DFT-HSE06 predicts that As on Si's site next to Hf on Si's site in α-quartz SiO2 in P3221 has a metastable transition level above valence band (+1/0) of 4.32 eV and a metastable transition level below conduction band (+1/0) of 3.46 eV.